First-principles data

HfZrO₄ (No. 65), Zn at an interstitial site (Znᵢ)
functional: HSE06
remark: a lower state may be missing; a less sure level; a charge may not be stable; the host's gap may be too narrow; this method missed its lab check
(+2/+1) CTL above the VBM: 5.09 eV
(+2/+1) CTL below the CBM: 0.23 eV
(+1/0) CTL above the VBM: 5.13 eV
donor ionization energy (+1/0): 0.19 eV

cleavage of adsorbed SiBr₃I into adsorbed SiBr₂I and one Br adatom on the Si-terminated (021) face of TiSi₂ in the C49 structure (lattice constants ordered a < c < b)
functional: RPBE//rev-vdW-DF2
E_TS − E(gas-phase reactant): 0.63 eV

TiN(111) covered by 2/3 ML O + 1/3 ML OH, both on the N sites that continue the bulk lattice, surface O atom (bonded to 3 Ti; accepting an H bond from F; 0.1 Å below the adsorbate-free surface's top heavy atom) beside reacted ClF3 (split into Cl (on Ti), 2 × F (on Ti) and HF (with H from the slab, with no bond to the surface)), θ = 1.08 nm⁻²
functional: PBEsol ΔSCF on r2SCAN+rVV10 geometries
remark: its lab check passed, but had no case like this; an idealized termination; other products may be lower
O 1s core-electron binding energy (CEBE) from E_F on a scale anchored to one measured line: 530.27 eV

adsorbed BH₂N(C(CH₃)(NCH₃))(CH₃) on the (0001) surface of ruthenium
functional: optB88-vdW//rev-vdW-DF2
remark: the same calculation in rev-vdW-DF2 missed its lab check
ΔE_ads (negative for stable adsorption): -3.26 eV
formation energy relative to BH₃(g), NH₃(g), CH₄(g) and H₂(g): -0.17 eV

fluorine interstitial (F_i) in a-In-Ga-Zn-O with In:Ga:Zn = 2:3:1, charge state -1, fluoride ion, bond lengths F–Zn 1.99 Å and F–In 2.22 Å
functional: r2SCAN
remark: a learned potential made the glass
wavenumber of the highest harmonic normal mode of the defect in a frozen host: 354 cm^-1
net charge on that F (Bader partitioning): -0.79 e

clean GaN(10-10), band of the bend of OH bonded to Ga (one mode per cell) at the reacting site after the step H2O(g) → OH* + H* (at two bonded surface atoms (bare Ga and bare N)), cell area 1.3 nm²
functional: r2SCAN+rVV10
remark: not checked against measurements; the product may have lower forms
infrared intensity I_⊥ (per cell, field perpendicular to the surface plane): 56 km/mol

zinc- and zirconium-codoped wurtzite AlN, with 16.7% and 16.7% of cation sites occupied, respectively, (0001) film, +3% biaxial strain, one Al₃₂Zn₈Zr₈N₄₈ SQS
functional: r2SCAN+rVV10
mean Bader net atomic charge on aluminum: 2.49 e
mean Bader net atomic charge on zinc: 1.09 e
mean Bader net atomic charge on zirconium: 2.31 e
mean Bader net atomic charge on nitrogen: -2.23 e

alpha-As₂Se₃, Si-on-Se substitution (Si(Se)), Wyckoff site 4e with 2 As neighbors at an average distance of 2.43 Å, chemical potentials set to those of the pure elements
functional: r2SCAN+rVV10 with HSE06 band edges
remark: not checked against measurements
formation energy (E_F = E_g/2): 2.01 eV
defect charge state q (E_F at midgap): 0.00 e